DFT results

low-density a-InGaZnO$_4$ (ρ = 4.75 g/cm³), O atom (bonded to 2 In, 1 Ga and 1 Zn at 1.92 to 2.36 Å), defect-free, quenched sample 3
functional: HSE06 on r2SCAN geometries
remark: such values missed their lab check; a learned potential made the glass
¹⁷O NMR quadrupolar coupling parameter C_Q: 3.64 MHz